Computed values

fluorite-type CoSi2, substitutional Ta on the Co site (TaCo) | RPBE (remark: not checked against measurements) | relaxation volume: 13.5 Å³ | min. slope of formation energy vs. (001) in-plane biaxial tensile strain across orientational variants of the defect: -339 meV/% | maximum dE_f/dε over defect orientations for biaxial tensile strain in the (001) plane: 8 meV/% | strain derivative of the defect formation energy for uniaxial stress along [100] (tensile strain positive), minimum over defect orientations: -104 meV/% | strain sensitivity of the defect formation energy under [100] uniaxial tensile stress, signed maximum over orientations: 109 meV/%
a-HfO2/a-Al2O3 interface with a nearby oxygen vacancy, site in the amorphous HfO2 film, 3.0 Å off interface 2, CN = 2 (Hf) | TASK (remark: one site in one model; a lower structure may be missing; the same calculation in HSE06 missed its lab check) | disproportionation energy U_eff for 2 D^q → D^(q+1) + D^(q−1), q = +1: 0.43 eV
alpha-Al2O3 (No. 167), H-vacancy pair (H(i)–V(O)), charge -3, atom: O with 3 Al at 1.75 to 1.84 Å, 2.9 Å from the defect | HSE06 ΔSCF on r2SCAN geometries (remark: such values missed their lab check) | ΔEB(O 1s) relative to the perfect crystal: -2.43 eV
Si(111) with one H on each top Si atom, etch step (*Si)SiH3 + H2O(g) → *SiH + SiH3(OH)(g) (H2O breaking the last Si-Si back bond), cell area 1.15 nm² | r2SCAN+rVV10 | zero-point energy correction to the activation barrier, relative to the adsorbed state: 0.00 eV | zero-point contribution to the energy of the transition state above the separated reactants: 0.04 eV | ZPVE correction to the adsorption energy before reaction: 0.03 eV | zero-point energy correction to the reaction energy, from separated reactants to separated products: -0.01 eV
YPdZn (P-62m), r2SCAN structure | HSE06 + Boltzmann transport with a constant mean free path (remark: the same calculation in r2SCAN missed its lab check; a component's sign depends on the scattering that is assumed; so anisotropic that a polycrystal's value can lie far from the mean) | ordinary Hall coefficient R0 at 295 K in a weak field parallel to a (negative for electron-like carriers): -1.85 ×10⁻¹⁰ m³/C | RH (ordinary, B → 0, B ∥ c, T = 295 K, negative if electron-like): -0.384 ×10⁻¹⁰ m³/C | directionally averaged low-field Hall coefficient R0 at T = 295 K: -1.36 ×10⁻¹⁰ m³/C
elementary step CCHCHCHCCC* + O* → CCCHCHCCC* + OH* on Mo(110) | harmonic transition-state theory on optB88-vdW//rev-vdW-DF2 (remark: the same calculation in rev-vdW-DF2 missed its lab check on barriers; the barrier may be far too high, as the path may not begin at the reactant's lowest pose) | log10 of the forward rate constant in s⁻¹ at 200 °C, per site at unit coverages: -6.1 | log10 of the forward rate constant in s⁻¹ at 300 °C, per site at unit coverages: -2.7 | log10 of the forward rate constant in s⁻¹ at 400 °C, per site at unit coverages: -0.4 | lg(k_rev/s⁻¹) at 300 °C, site-normalised, unit coverages: 2.8
holes self-trapped as a peroxide in the +2 charge state in amorphous indium zinc oxide (In:Zn atomic ratio 1:1), on atoms within a few Å of an O site at the top of the valence band, originally bonded to Zn at 1.97 Å, Zn at 2.05 Å, In at 2.15 Å, In at 2.19 Å | HSE (remark: a learned potential made the glass; not checked against measurements, and a related check on crystals missed; one site in one model; includes a lasting rearrangement of the glass) | transition level (2+/0) below Ec: 1.00 eV | transition level (2+/0) above Ev: 1.09 eV
low-cristobalite SiO2(101) with surface chlorine at an areal density of 4.9 nm⁻², surface Si atom (bonded to 3 O and Cl; 2.4 Å below the surface's top heavy atom; one of 4 alike) | r2SCAN on r2SCAN+rVV10 geometries | Bader effective charge of silicon in the ground state: 3.17 e | final-state partial charge on Si from Bader analysis, including the charge of the core hole: 3.25 e
carbon ingress at the (100) face of rhodium, from the most stable adsorbed state of C to its most stable absorbed state at depth ≤ 2.15 Å, at 1.7 atoms/nm² | RPBE + harmonic transition-state theory on rescaled rev-vdW-DF2 geometries and vibrations | base-10 logarithm of the rate constant in s⁻¹ at 200 °C: -6.6 | base-10 logarithm of the rate constant in s⁻¹ at 300 °C: -3.2 | base-10 logarithm of the rate constant in s⁻¹ at 400 °C: -0.8
diamond-cubic Ge (Fd-3m), Ru on Ge's site, in its lowest form at each charge | r²SCAN | V_rel (q = -1, EF = VBM): -0.8 Å³ | relaxation volume of the defect with charge -1, electron chemical potential at the CBM: -8.3 Å³ | minimum dE_f/dε over defect orientations for biaxial tensile strain in the (001) plane, q = -1, EF at the VBM: -18 meV/% | largest (most positive) strain derivative of the formation energy among defect orientations, (001) biaxial tension, charge state -1, Fermi level at the valence band maximum: 16 meV/% | strain sensitivity of the defect formation energy under [110] uniaxial tensile stress, signed minimum over orientations (q = -1, Fermi level at VBM): -22 meV/% | max. dE_f/dε over orientations (uniaxial stress ∥ [110], tensile ε > 0, q = -1, EF = E_VBM): 8 meV/%
amorphous In-Ga-Zn oxide (In:Ga:Zn = 1:2:1), O atom (bonded to 1 In and 2 Ga; 3.85 Å from the defect) at interstitial H (charge +1; as a hydroxyl; nearest metals Ga at 2.5 Å, In at 2.7 Å, Zn at 2.7 Å, In at 2.9 Å and Ga at 2.9 Å) | r²SCAN (remark: not checked against measurements; a learned potential made the glass; without the cell's charged background, about 0.2 eV higher per unit of positive charge; with the core hole its sign may differ) | initial-state O 1s binding energy relative to the average for oxygen in the defect-free film: 0.21 eV | O 1s BE shift (initial state only, same atom, defective minus pristine): 0.01 eV
gaseous Hf(NHMe)4, name: tetrakis(methylamido)hafnium | ωB97X-D3(BJ) | shortest Hf–N bond length (central atom to ligand): 2.042 Å | center-to-ligand d_max(Hf–N): 2.053 Å | minimum bond angle θ(N–Hf–N): 107 degrees | widest N–Hf–N angle: 112 degrees
the gas-phase dissociative ionization e⁻ + Ta(tBu)F4 → Ta(tBu)F3⁺ (rearranged) + F + 2 e⁻ | ωB97M-V//ωB97X-D3(BJ) (remark: not checked against measurements) | 0 K thermochemical limit for the reaction: 12.58 eV
clean Si0.75Ge0.25(001)-2×1, band of the bend of SiH bonded to Ge and two Si (2 modes per cell) at the reacting site after the step SiH4(g) → SiH3* + H* (at the two atoms of one dimer (bare Si and bare Si)), simulation cell of 2.4 nm² | rev-vdW-DF2 (remark: the product may have lower forms) | intensity-weighted band center in the harmonic approximation: 588 cm-1
clean (110) facet of W, HfCl4 adsorbed on a full inhibitor layer of bis(dimethylamino)dimethylsilane (bound by SiMe2(NMe2)2 → SiC4H12N* + C2H6N*; 1.3 per nm²), less one molecule per cell,, supercell area 1.48 nm², p_gas = 10 Pa | transition-state theory on rev-vdW-DF2//r2SCAN+rVV10 (remark: not checked against measurements; with estimated vibrations) | base-10 logarithm of the equilibrium fractional coverage of the intact adsorbate at 250 °C, without reactions: 0.0
W interstitial impurity inside a free-standing trigonal-prismatic (2H) WTe2 monolayer | HSE (remark: such sites, shapes and spins missed their lab check) | net spin polarization N_↑ − N_↓ in the +1 charge state: 1 Bohr magnetons | net spin polarization N_↑ − N_↓ in the 0 charge state: 0.0 Bohr magnetons | net spin polarization N_↑ − N_↓ in the -1 charge state: 1 Bohr magnetons | net spin polarization N_↑ − N_↓ in the -2 charge state: 2 Bohr magnetons
the gas-phase protolysis NbF5 + HCOOH → Nb(HCOO)F4 + HF | transition-state theory with Eckart tunneling on r2SCAN-D4//ωB97X-D3(BJ) (remark: the same calculation in ωB97M-V missed its lab check on rates; overstated, as the saddle lies below the reactants) | log10 of the high-pressure-limit rate constant (cm³ molecule⁻¹ s⁻¹) at 100 °C: -14.5 | log10 of the high-pressure-limit rate constant (cm³ molecule⁻¹ s⁻¹) at 200 °C: -14.5 | log10 of the high-pressure-limit rate constant (cm³ molecule⁻¹ s⁻¹) at 300 °C: -14.5 | log10 of the high-pressure-limit rate constant (cm³ molecule⁻¹ s⁻¹) at 400 °C: -14.4
amorphous indium gallium zinc oxide with an atomic ratio of In:Ga:Zn = 2:1:1, O atom (neighbours Ga at 1.92 Å (which has 3 O), In at 2.15 Å (5 O), In at 2.23 Å (6 O), In at 2.39 Å (6 O); 3.2 Å from the defect) at an O vacancy (charge 0; the missing O was bonded to 1 In, 1 Ga and 1 Zn; nearest metals Ga at 1.5 Å, In at 1.9 Å, Zn at 2.5 Å, Ga at 3.4 Å and Zn at 3.5 Å) | LAK ΔSCF on r2SCAN geometries (remark: not checked against measurements; a learned potential made the glass) | EB(O 1s) − ⟨EB(O 1s, defect-free film)⟩: -0.48 eV
shorted capacitor of wurtzite Al0.67Sc0.33N (0001) on Pt(111) and under Ti-ended TiN(111), 8 cation planes thick, ordered alloy with zigzag chains of the rarer cation, fcc Pt and rock-salt TiN strained to fit the film, abrupt single-domain model, polarized toward the top interface | r2SCAN+rVV10 (remark: not checked against measurements; the top electrode is strained by up to 5.6%) | out-of-plane polarization at the film center normalized to the bulk value: 100 %
stepped (000-1) surface of 4H-SiC (bilayer step height), all other surface sites capped by H, reaction H2(g) + Cl* → H* + HCl(g) (exchange with a surface group; the two bonds swap partners) at a surface Si atom at a step's edge, neighbouring Si capped by H, 2.62 nm² simulation cell | r2SCAN+rVV10 (remark: not checked against measurements) | binding energy before reaction (negative if bound): -0.04 eV | overall reaction energy, from separated reactants to separated products: 1.02 eV | reaction energy ΔE, separated reactants → adsorbed products (before desorption): 0.74 eV | desorption energy of the gas-phase product: 0.28 eV
C16 Zr2Ni (No. 140), DFT-r2SCAN optimised crystal structure | HSE | average Fermi velocity: 3.50 ×10⁵ m/s
bare NiSi(010), in the setting Pnma, whose b is the shortest axis, B atom (in BF2; bonded to 2 F, and to Si of the surface) of reacted BF3 (split into BF2 (on Si) and F (on Si)), coverage 0.89 per nm² | r2SCAN ΔSCF on r2SCAN+rVV10 geometries (remark: not checked against measurements; the thin slab distorts; the surface is metastable, as it has a lower form; other products may be lower) | ΔBE(B 1s) vs. B bonded to 3 F in gas-phase BF3, after adding the work function Φ of the adsorbate-free surface: -6.50 eV | initial-state component of the B 1s XPS chemical shift with respect to B coordinated by 3 F in gaseous BF3, after addition of the adsorbate-free substrate's work function: -1.62 eV | relaxation contribution to the B 1s chemical shift relative to B bonded to 3 F in the free BF3 molecule, after addition of the adsorbate-free substrate's work function: -4.88 eV
reaction W((CH3)3CN)2* → W((CH3)3CN)* + (CH3)3CN* on Si-terminated tetragonal WSi2(112) | harmonic transition-state theory on RPBE//rev-vdW-DF2 (remark: a much lower path may exist) | log10 of the forward rate constant in s⁻¹ at 200 °C: -3.0 | log10 of the forward rate constant in s⁻¹ at 300 °C: -0.1 | log10 of the forward rate constant in s⁻¹ at 400 °C: 1.9 | lg(k_rev/s⁻¹) at 300 °C, site-normalised, unit coverages: -2.5
scission of SiCl3F* into SiCl3* and F* on the (100) face of the δ phase of Ni2Si terminated by Ni (axes b < a < c) | RPBE//rev-vdW-DF2 (remark: only an estimate, as no saddle converged; the reactant is unbound in this method, so this means little) | reaction barrier measured from the adsorbed reactant: 1.00 eV
gaseous Se(SiMe3)F, name: fluoro(trimethylsilyl)selenium | ωB97X-D3(BJ) | zero-point energy correction: 3.116 eV
the gas-phase dissociative electron attachment e⁻ + MoOCl(OEt) → MoOCl + OEt⁻ | PBE0-D3(BJ)//ωB97X-D3(BJ) (remark: not checked against measurements) | 0 K thermochemical limit for the reaction: 2.51 eV
gas-phase reaction MoH2Cp2 + Si(NH2)3 → MoHCp2 + SiH(NH2)3, second reactant: a molecular model of a K centre, which is a threefold Si with an unpaired electron; surface modeled: silicon nitride | r2SCAN-D4//ωB97X-D3(BJ) (remark: not checked against measurements) | ΔH‡ (298 K, doublet path, vs. separated reactants): -36.2 kJ/mol
reaction C2* → 2 C* on Mo/N-terminated β-Mo2N(001) | harmonic transition-state theory on optB88-vdW//rev-vdW-DF2 (remark: the same calculation in rev-vdW-DF2 missed its lab check on barriers; the saddle has no imaginary mode on a rigid slab; a lower path, on which other bonds change too, may exist) | log10 of the forward rate constant in s⁻¹ at 200 °C: -7.4 | log10 of the forward rate constant in s⁻¹ at 300 °C: -3.9 | log10 of the forward rate constant in s⁻¹ at 400 °C: -1.4 | lg(k_rev/s⁻¹) at 300 °C, site-normalised, unit coverages: -16.5
first transition state in the aqueous cleavage of the Si-O bond of Si(OSiH3)F2-OSiH3 (a cluster model of SiO2) by OH⁻ with N(CH3)4⁺, 3 further explicit waters, etchant at 1 mol/L, its parts already together, associative path; at this point: Si-O forms and H transfer | ωB97M-V/SMD//B3LYP-D4 | Wiberg bond index of the Si–O bond to the leaving group: 0.75 | intrinsic atomic orbital partial charge on the central silicon atom: 2.00 e | leaving-oxygen IAO charge: -1.01 e | Wiberg index of the developing Si···O bond: 0.20
hexagonal Os (No. 194), glide on (0001) with slip vector 1/3[1-100], 3% tensile strain normal to the plane, including the work done against the constant normal stress | PBEsol on r2SCAN geometries (remark: not checked against measurements) | unstable stacking fault energy γ_usf with relaxation only normal to the slip plane: 1036 mJ/m² | generalised stacking fault energy at complete slip, with relaxation restricted to the normal direction: 598 mJ/m²
gaseous Pt(acac)2, name: bis(acetylacetonato)platinum | ωB97X-D3(BJ) | Hirshfeld atomic charge of Pt: 0.34 e | Hirshfeld charge on each acetylacetonato ligand: -0.17 e
the gas-phase dissociation SiF3I⁺ → SiF3⁺ + I | ωB97M-V//ωB97X-D3(BJ) (remark: not checked against measurements) | dissociation energy at 0 K: 2.12 eV